Computed values

formula  symmetry  case  theory  remark  top optical phonon [cm⁻¹]
ordered Ge₀.₂₅Si₀.₇₅C  P4̄m2  +1.5% [001] uniaxial strain  r2SCAN  without LO-TO splitting  905